* a shorted capacitor of wurtzite AlN (0001) between Ag(111) electrodes, 8 cation planes thick, fcc Ag strained to fit the film, abrupt single-domain model, planes counted from the interface that the polarization points away from: r2SCAN+rVV10 (remark: not checked against measurements; the electrode is strained by up to 5.3%; an electrode reconstructed) out-of-plane polar cation-anion offset in cation plane 1 0.54 Å, out-of-plane polar cation-anion offset in cation plane 2 0.56 Å, out-of-plane polar cation-anion offset in cation plane 3 0.57 Å, out-of-plane polar cation-anion offset in cation plane 4 0.57 Å, out-of-plane polar cation-anion offset in cation plane 5 0.57 Å, out-of-plane polar cation-anion offset in cation plane 6 0.57 Å
* MFM capacitor at V = 0 (film: Pca21 Hf₀.₅Zr₀.₅O₂ (111), both electrodes: Ru (0001)), 6 cation planes thick, ordered alloy, hcp Ru strained to fit the film, abrupt single-domain model, polarization counted from cubic fluorite, polarized from bottom to top, with one added O atom in the bottom electrode, one per 45 Å², neutral cell, planes counted from the interface that the polarization points away from: r2SCAN+rVV10 (remark: not checked against measurements) out-of-plane polar cation-anion offset in cation plane 1 0.15 Å, out-of-plane polar cation-anion offset in cation plane 2 0.18 Å, out-of-plane polar cation-anion offset in cation plane 3 0.18 Å, out-of-plane polar cation-anion offset in cation plane 4 0.18 Å, out-of-plane polar cation-anion offset in cation plane 5 0.17 Å, out-of-plane polar cation-anion offset in cation plane 6 0.22 Å
* short-circuited CoSi₂(111)/GaN(0001)/CoSi₂(111) capacitor with a wurtzite film and Si-terminated electrodes, 8 cation planes thick, fluorite-type CoSi2 strained to fit the film, abrupt single-domain model, planes counted from the interface that the polarization points away from: r2SCAN+rVV10 (remark: not checked against measurements; an electrode reconstructed) out-of-plane polar cation-anion offset in cation plane 1 0.66 Å, out-of-plane polar cation-anion offset in cation plane 2 0.65 Å, out-of-plane polar cation-anion offset in cation plane 3 0.65 Å, out-of-plane polar cation-anion offset in cation plane 4 0.65 Å, out-of-plane polar cation-anion offset in cation plane 5 0.65 Å, out-of-plane polar cation-anion offset in cation plane 6 0.65 Å
* short-circuited TaN(111)/ZnO(0001)/TaN(111) capacitor with a wurtzite film and N-terminated electrodes, 8 cation layers, rock-salt TaN strained to match the film, abrupt interfaces, single domain, layers numbered along the polarization direction: r2SCAN+rVV10 (remark: not checked against measurements; an electrode reconstructed) out-of-plane polar cation-anion offset in cation plane 1 0.66 Å, out-of-plane polar cation-anion offset in cation plane 2 0.65 Å, out-of-plane polar cation-anion offset in cation plane 3 0.64 Å, out-of-plane polar cation-anion offset in cation plane 4 0.64 Å, out-of-plane polar cation-anion offset in cation plane 5 0.63 Å, out-of-plane polar cation-anion offset in cation plane 6 0.63 Å
* short-circuited Pt/PbTiO₃/Pt heterostructure (tetragonal P4mm film, all layers (001)-oriented), 9 cation planes thick, ending in TiO2, fcc Pt strained to fit the film, abrupt single-domain model, planes counted from the interface that the polarization points away from: r2SCAN+rVV10 (remark: not checked against measurements) out-of-plane polar cation-anion offset in cation plane 1 0.22 Å, out-of-plane polar cation-anion offset in cation plane 2 0.33 Å, out-of-plane polar cation-anion offset in cation plane 3 0.27 Å, out-of-plane polar cation-anion offset in cation plane 4 0.34 Å, out-of-plane polar cation-anion offset in cation plane 5 0.27 Å, out-of-plane polar cation-anion offset in cation plane 6 0.34 Å
* short-circuited metal-ferroelectric-metal capacitor of P4mm PbTiO₃(001) with RuO₂-terminated SrRuO₃(001) as the metal, 21 cation planes thick, ending in PbO, cubic perovskite SrRuO3 strained to fit the film, abrupt single-domain model, planes counted from the interface that the polarization points away from: r2SCAN+rVV10 (remark: not checked against measurements) out-of-plane polar cation-anion offset in cation plane 1 0.35 Å, out-of-plane polar cation-anion offset in cation plane 2 0.26 Å, out-of-plane polar cation-anion offset in cation plane 3 0.36 Å, out-of-plane polar cation-anion offset in cation plane 4 0.28 Å, out-of-plane polar cation-anion offset in cation plane 5 0.36 Å, out-of-plane polar cation-anion offset in cation plane 6 0.28 Å
* a shorted capacitor of wurtzite AlN (0001) between NbO2-ended SrNbO3(001) electrodes, 8 cation planes thick, cubic perovskite SrNbO3 strained to fit the film, abrupt single-domain model, planes counted from the interface that the polarization points away from: r2SCAN+rVV10 (remark: not checked against measurements; the electrode is strained by up to 5.7%; an electrode reconstructed) out-of-plane polar cation-anion offset in cation plane 1 0.59 Å, out-of-plane polar cation-anion offset in cation plane 2 0.57 Å, out-of-plane polar cation-anion offset in cation plane 3 0.58 Å, out-of-plane polar cation-anion offset in cation plane 4 0.58 Å, out-of-plane polar cation-anion offset in cation plane 5 0.58 Å, out-of-plane polar cation-anion offset in cation plane 6 0.58 Å
* a shorted capacitor of tetragonal (P4mm) KNbO3 (001) between Ni-ended NiAl(001) electrodes, 17 cation planes thick, ending in KO, CsCl-type NiAl strained to fit the film, abrupt single-domain model, planes counted from the interface that the polarization points away from: r2SCAN+rVV10 (remark: not checked against measurements) out-of-plane polar cation-anion offset in cation plane 1 0.34 Å, out-of-plane polar cation-anion offset in cation plane 2 0.05 Å, out-of-plane polar cation-anion offset in cation plane 3 0.09 Å, out-of-plane polar cation-anion offset in cation plane 4 0.10 Å, out-of-plane polar cation-anion offset in cation plane 5 0.06 Å, out-of-plane polar cation-anion offset in cation plane 6 0.10 Å
* wurtzite Al₀.₆₇Sc₀.₃₃N(0001) capacitor with short-circuited Al(111) electrodes, 8 cation planes thick, ordered alloy with zigzag chains of the rarer cation, fcc Al strained to fit the film, abrupt single-domain model, with 1 N added for each outermost cation at its top interface, polarized away from the top interface, planes counted from the interface that the polarization points away from: r2SCAN+rVV10 (remark: not checked against measurements; an electrode reconstructed) out-of-plane polar cation-anion offset in cation plane 1 0.48 Å, out-of-plane polar cation-anion offset in cation plane 2 0.49 Å, out-of-plane polar cation-anion offset in cation plane 3 0.48 Å, out-of-plane polar cation-anion offset in cation plane 4 0.48 Å, out-of-plane polar cation-anion offset in cation plane 5 0.49 Å, out-of-plane polar cation-anion offset in cation plane 6 0.48 Å
* wurtzite AlN(0001) capacitor with short-circuited Al(001) electrodes, 8 cation layers thick, fcc Al strained to match the film, abrupt interfaces, single domain, layers numbered along the polarization direction: r2SCAN+rVV10 (remark: not checked against measurements; an electrode reconstructed) out-of-plane polar cation-anion offset in cation plane 1 0.58 Å, out-of-plane polar cation-anion offset in cation plane 2 0.59 Å, out-of-plane polar cation-anion offset in cation plane 3 0.59 Å, out-of-plane polar cation-anion offset in cation plane 4 0.59 Å, out-of-plane polar cation-anion offset in cation plane 5 0.59 Å, out-of-plane polar cation-anion offset in cation plane 6 0.59 Å
* short-circuited Hf(0001)/wurtzite AlN(0001)/Hf(0001) capacitor, 8 cation planes thick, hcp Hf strained to fit the film, single domain, planes counted from the interface that the polarization points away from: r2SCAN+rVV10 (remark: not checked against measurements; an interface reacted) out-of-plane polar cation-anion offset in cation plane 1 3.55 Å, out-of-plane polar cation-anion offset in cation plane 2 0.58 Å, out-of-plane polar cation-anion offset in cation plane 3 0.60 Å, out-of-plane polar cation-anion offset in cation plane 4 0.59 Å, out-of-plane polar cation-anion offset in cation plane 5 0.59 Å, out-of-plane polar cation-anion offset in cation plane 6 0.59 Å
* short-circuited Pt/BaTiO₃/Pt heterostructure (tetragonal P4mm film, all layers (001)-oriented), 17 cation planes thick, ending in TiO2, at -2% biaxial strain, fcc Pt strained to fit the film, abrupt single-domain model, planes counted from the interface that the polarization points away from: r2SCAN+rVV10 (remark: not checked against measurements) out-of-plane polar cation-anion offset in cation plane 1 0.08 Å, out-of-plane polar cation-anion offset in cation plane 2 0.16 Å, out-of-plane polar cation-anion offset in cation plane 3 0.17 Å, out-of-plane polar cation-anion offset in cation plane 4 0.16 Å, out-of-plane polar cation-anion offset in cation plane 5 0.17 Å, out-of-plane polar cation-anion offset in cation plane 6 0.15 Å
* metal–ferroelectric–metal stack (P4mm BaTiO₃ (001) film, TiC (001) electrodes, short-circuited), 16 cation planes thick, ending in TiO2 below and BaO above, rock-salt TiC strained to fit the film, abrupt single-domain model, polarized away from the top interface, planes counted from the interface that the polarization points away from: r2SCAN+rVV10 (remark: not checked against measurements; the electrode is strained by up to 8.2%) out-of-plane polar cation-anion offset in cation plane 1 0.29 Å, out-of-plane polar cation-anion offset in cation plane 2 0.14 Å, out-of-plane polar cation-anion offset in cation plane 3 0.15 Å, out-of-plane polar cation-anion offset in cation plane 4 0.15 Å, out-of-plane polar cation-anion offset in cation plane 5 0.13 Å, out-of-plane polar cation-anion offset in cation plane 6 0.14 Å
* a shorted capacitor of tetragonal (P4mm) BaTiO3 (001) between Ir(001) electrodes, 17 cation planes thick, ending in BaO, fcc Ir strained to fit the film, abrupt single-domain model, planes counted from the interface that the polarization points away from: r2SCAN+rVV10 (remark: not checked against measurements) out-of-plane polar cation-anion offset in cation plane 1 0.52 Å, out-of-plane polar cation-anion offset in cation plane 2 0.17 Å, out-of-plane polar cation-anion offset in cation plane 3 0.18 Å, out-of-plane polar cation-anion offset in cation plane 4 0.18 Å, out-of-plane polar cation-anion offset in cation plane 5 0.17 Å, out-of-plane polar cation-anion offset in cation plane 6 0.18 Å
* short-circuited Al/PbTiO₃/Al heterostructure (tetragonal P4mm film, all layers (001)-oriented), 17 cation planes thick, ending in PbO, fcc Al strained to fit the film, abrupt single-domain model, planes counted from the interface that the polarization points away from: r2SCAN+rVV10 (remark: not checked against measurements) out-of-plane polar cation-anion offset in cation plane 1 0.62 Å, out-of-plane polar cation-anion offset in cation plane 2 0.32 Å, out-of-plane polar cation-anion offset in cation plane 3 0.45 Å, out-of-plane polar cation-anion offset in cation plane 4 0.33 Å, out-of-plane polar cation-anion offset in cation plane 5 0.45 Å, out-of-plane polar cation-anion offset in cation plane 6 0.33 Å
* (001)-oriented ferroelectric PbTiO₃ film (P4mm) sandwiched between short-circuited rhodium-terminated RhAl(001) electrodes, abrupt interfaces, CsCl-type RhAl strained to match a single-domain, TiO₂-terminated film of 17 cation planes, numbered from the film face carrying negative bound charge: r2SCAN+rVV10 (remark: not checked against measurements; the electrode is strained by up to 7.8%) out-of-plane polar cation-anion offset in cation plane 1 0.27 Å, out-of-plane polar cation-anion offset in cation plane 2 0.32 Å, out-of-plane polar cation-anion offset in cation plane 3 0.28 Å, out-of-plane polar cation-anion offset in cation plane 4 0.35 Å, out-of-plane polar cation-anion offset in cation plane 5 0.27 Å, out-of-plane polar cation-anion offset in cation plane 6 0.35 Å
* short-circuited TaN(111)/Al₀.₇₅Sc₀.₂₅N(0001)/TaN(111) capacitor with a wurtzite film and Ta-terminated electrodes, t = 8 cation layers, ordered zigzag chains of minority cations, TaN (B1) strained to film, monodomain, abrupt interfaces, layers numbered along +P: r2SCAN+rVV10 (remark: not checked against measurements; an electrode reconstructed) out-of-plane polar cation-anion offset in cation plane 1 0.54 Å, out-of-plane polar cation-anion offset in cation plane 2 0.56 Å, out-of-plane polar cation-anion offset in cation plane 3 0.55 Å, out-of-plane polar cation-anion offset in cation plane 4 0.55 Å, out-of-plane polar cation-anion offset in cation plane 5 0.55 Å, out-of-plane polar cation-anion offset in cation plane 6 0.55 Å
* MFM capacitor at V = 0 (film: Pca21 HfO₂ (111), both electrodes: Ru (0001)), 4 cation planes thick, hcp Ru strained to fit the film, abrupt single-domain model, polarization counted from cubic fluorite, planes counted from the interface that the polarization points away from: r2SCAN+rVV10 (remark: not checked against measurements) out-of-plane polar cation-anion offset in cation plane 1 0.16 Å, out-of-plane polar cation-anion offset in cation plane 2 0.19 Å, out-of-plane polar cation-anion offset in cation plane 3 0.18 Å, out-of-plane polar cation-anion offset in cation plane 4 0.23 Å
* short-circuited TaC(111)/AlN(0001)/TaC(111) capacitor with a wurtzite film and Ta-terminated electrodes, 8 cation layers, rock-salt TaC strained to match the film, abrupt interfaces, single domain, layers numbered along the polarization direction: r2SCAN+rVV10 (remark: not checked against measurements) out-of-plane polar cation-anion offset in cation plane 1 0.55 Å, out-of-plane polar cation-anion offset in cation plane 2 0.57 Å, out-of-plane polar cation-anion offset in cation plane 3 0.57 Å, out-of-plane polar cation-anion offset in cation plane 4 0.57 Å, out-of-plane polar cation-anion offset in cation plane 5 0.57 Å, out-of-plane polar cation-anion offset in cation plane 6 0.57 Å
* short-circuited NiAl(001)/AlN(0001)/NiAl(001) capacitor with a wurtzite film and Al-terminated electrodes, monodomain film of 8 cation layers, abrupt interfaces, NiAl in the CsCl structure strained to match it, layer 1 at the tail of the polarization vector: r2SCAN+rVV10 (remark: not checked against measurements; the electrode is strained by up to 6.0%) out-of-plane polar cation-anion offset in cation plane 1 0.61 Å, out-of-plane polar cation-anion offset in cation plane 2 0.60 Å, out-of-plane polar cation-anion offset in cation plane 3 0.60 Å, out-of-plane polar cation-anion offset in cation plane 4 0.60 Å, out-of-plane polar cation-anion offset in cation plane 5 0.60 Å, out-of-plane polar cation-anion offset in cation plane 6 0.60 Å
* wurtzite AlN(0001) capacitor with short-circuited Rh(111) electrodes, 8 cation layers thick, fcc Rh strained to match the film, abrupt interfaces, single domain, layers numbered along the polarization direction: r2SCAN+rVV10 (remark: not checked against measurements) out-of-plane polar cation-anion offset in cation plane 1 0.54 Å, out-of-plane polar cation-anion offset in cation plane 2 0.58 Å, out-of-plane polar cation-anion offset in cation plane 3 0.59 Å, out-of-plane polar cation-anion offset in cation plane 4 0.59 Å, out-of-plane polar cation-anion offset in cation plane 5 0.59 Å, out-of-plane polar cation-anion offset in cation plane 6 0.59 Å
* wurtzite GaN(0001) capacitor with short-circuited Ag(111) electrodes, 8 cation layers thick, fcc Ag strained to match the film, abrupt interfaces, single domain, layers numbered along the polarization direction: r2SCAN+rVV10 (remark: not checked against measurements) out-of-plane polar cation-anion offset in cation plane 1 0.63 Å, out-of-plane polar cation-anion offset in cation plane 2 0.62 Å, out-of-plane polar cation-anion offset in cation plane 3 0.62 Å, out-of-plane polar cation-anion offset in cation plane 4 0.62 Å, out-of-plane polar cation-anion offset in cation plane 5 0.62 Å, out-of-plane polar cation-anion offset in cation plane 6 0.62 Å
* short-circuited metal-ferroelectric-metal capacitor of P4mm BaTiO₃(001) with RuO₂-terminated SrRuO₃(001) as the metal, 9 cation planes thick, ending in BaO, cubic perovskite SrRuO3 strained to fit the film, abrupt single-domain model, polarity named as it started, planes counted from the interface that the polarization points away from: r2SCAN+rVV10 (remark: not checked against measurements; the film lost most of its polarization as it relaxed) out-of-plane polar cation-anion offset in cation plane 1 -0.03 Å, out-of-plane polar cation-anion offset in cation plane 2 0.01 Å, out-of-plane polar cation-anion offset in cation plane 3 0.01 Å, out-of-plane polar cation-anion offset in cation plane 4 0.01 Å, out-of-plane polar cation-anion offset in cation plane 5 0.01 Å, out-of-plane polar cation-anion offset in cation plane 6 0.01 Å
* short-circuited metal-ferroelectric-metal capacitor of P4mm PbZr₀.₅Ti₀.₅O₃(001) with RuO₂-terminated SrRuO₃(001) as the metal, 17 cation planes thick, ending in PbO, ordered alloy, cubic perovskite SrRuO3 strained to fit the film, abrupt single-domain model, planes counted from the interface that the polarization points away from: r2SCAN+rVV10 (remark: not checked against measurements) out-of-plane polar cation-anion offset in cation plane 1 0.36 Å, out-of-plane polar cation-anion offset in cation plane 2 0.32 Å, out-of-plane polar cation-anion offset in cation plane 3 0.42 Å, out-of-plane polar cation-anion offset in cation plane 4 0.32 Å, out-of-plane polar cation-anion offset in cation plane 5 0.43 Å, out-of-plane polar cation-anion offset in cation plane 6 0.32 Å
* short-circuited Rh/KNbO₃/Rh heterostructure (tetragonal P4mm film, all layers (001)-oriented), 17 cation planes thick, ending in NbO2, fcc Rh strained to fit the film, abrupt single-domain model, planes counted from the interface that the polarization points away from: r2SCAN+rVV10 (remark: not checked against measurements) out-of-plane polar cation-anion offset in cation plane 1 0.03 Å, out-of-plane polar cation-anion offset in cation plane 2 0.11 Å, out-of-plane polar cation-anion offset in cation plane 3 0.12 Å, out-of-plane polar cation-anion offset in cation plane 4 0.08 Å, out-of-plane polar cation-anion offset in cation plane 5 0.12 Å, out-of-plane polar cation-anion offset in cation plane 6 0.07 Å
* wurtzite ZnO(0001) capacitor with short-circuited Pd(111) electrodes, 8 cation layers thick, fcc Pd strained to match the film, abrupt interfaces, single domain, layers numbered along the polarization direction: r2SCAN+rVV10 (remark: not checked against measurements) out-of-plane polar cation-anion offset in cation plane 1 0.59 Å, out-of-plane polar cation-anion offset in cation plane 2 0.63 Å, out-of-plane polar cation-anion offset in cation plane 3 0.63 Å, out-of-plane polar cation-anion offset in cation plane 4 0.63 Å, out-of-plane polar cation-anion offset in cation plane 5 0.63 Å, out-of-plane polar cation-anion offset in cation plane 6 0.63 Å
* short-circuited Cr/BaTiO₃/Cr heterostructure (tetragonal P4mm film, all layers (001)-oriented), 17 cation planes thick, ending in TiO2, bcc Cr strained to fit the film, abrupt single-domain model, planes counted from the interface that the polarization points away from: r2SCAN+rVV10 (remark: not checked against measurements) out-of-plane polar cation-anion offset in cation plane 1 0.08 Å, out-of-plane polar cation-anion offset in cation plane 2 0.09 Å, out-of-plane polar cation-anion offset in cation plane 3 0.09 Å, out-of-plane polar cation-anion offset in cation plane 4 0.09 Å, out-of-plane polar cation-anion offset in cation plane 5 0.10 Å, out-of-plane polar cation-anion offset in cation plane 6 0.08 Å
* short-circuited V/PbTiO₃/V heterostructure (tetragonal P4mm film, all layers (001)-oriented), 17 cation planes thick, ending in TiO2, bcc V strained to fit the film, abrupt single-domain model, planes counted from the interface that the polarization points away from: r2SCAN+rVV10 (remark: not checked against measurements; the electrode is strained by up to 7.9%) out-of-plane polar cation-anion offset in cation plane 1 0.42 Å, out-of-plane polar cation-anion offset in cation plane 2 0.49 Å, out-of-plane polar cation-anion offset in cation plane 3 0.35 Å, out-of-plane polar cation-anion offset in cation plane 4 0.49 Å, out-of-plane polar cation-anion offset in cation plane 5 0.35 Å, out-of-plane polar cation-anion offset in cation plane 6 0.48 Å
* a shorted capacitor of tetragonal (P4mm) BaTiO3 (001) between O-ended RuO2(110) electrodes, 11 cation planes thick, ending in TiO2, rutile RuO2 strained to fit the film, abrupt single-domain model, planes counted from the interface that the polarization points away from: r2SCAN+rVV10 (remark: not checked against measurements) out-of-plane polar cation-anion offset in cation plane 1 0.22 Å, out-of-plane polar cation-anion offset in cation plane 2 0.20 Å, out-of-plane polar cation-anion offset in cation plane 3 0.08 Å, out-of-plane polar cation-anion offset in cation plane 4 0.07 Å, out-of-plane polar cation-anion offset in cation plane 5 0.08 Å, out-of-plane polar cation-anion offset in cation plane 6 0.07 Å
* short-circuited CoSi₂(111)/Al₀.₆₇Sc₀.₃₃N(0001)/CoSi₂(111) capacitor with a wurtzite film and Si-terminated electrodes, 8 cation planes thick, ordered alloy with zigzag chains of the rarer cation, fluorite-type CoSi2 strained to fit the film, abrupt single-domain model, planes counted from the interface that the polarization points away from: r2SCAN+rVV10 (remark: not checked against measurements; an electrode reconstructed) out-of-plane polar cation-anion offset in cation plane 1 0.49 Å, out-of-plane polar cation-anion offset in cation plane 2 0.52 Å, out-of-plane polar cation-anion offset in cation plane 3 0.51 Å, out-of-plane polar cation-anion offset in cation plane 4 0.51 Å, out-of-plane polar cation-anion offset in cation plane 5 0.51 Å, out-of-plane polar cation-anion offset in cation plane 6 0.51 Å
* wurtzite AlN(0001) capacitor with short-circuited V(110) electrodes, 8 cation planes thick, bcc V strained to fit the film, abrupt single-domain model, planes counted from the interface that the polarization points away from: r2SCAN+rVV10 (remark: not checked against measurements) out-of-plane polar cation-anion offset in cation plane 1 0.62 Å, out-of-plane polar cation-anion offset in cation plane 2 0.60 Å, out-of-plane polar cation-anion offset in cation plane 3 0.61 Å, out-of-plane polar cation-anion offset in cation plane 4 0.61 Å, out-of-plane polar cation-anion offset in cation plane 5 0.61 Å, out-of-plane polar cation-anion offset in cation plane 6 0.61 Å
* short-circuited TaN(111)/Zn₀.₆₇Mg₀.₃₃O(0001)/TaN(111) capacitor with a wurtzite film and Ta-terminated electrodes, 8 cation planes thick, ordered alloy with zigzag chains of the rarer cation, rock-salt TaN strained to fit the film, single domain, planes counted from the interface that the polarization points away from: r2SCAN+rVV10 (remark: not checked against measurements; an interface reacted) out-of-plane polar cation-anion offset in cation plane 1 0.85 Å, out-of-plane polar cation-anion offset in cation plane 2 0.60 Å, out-of-plane polar cation-anion offset in cation plane 3 0.60 Å, out-of-plane polar cation-anion offset in cation plane 4 0.60 Å, out-of-plane polar cation-anion offset in cation plane 5 0.60 Å, out-of-plane polar cation-anion offset in cation plane 6 0.59 Å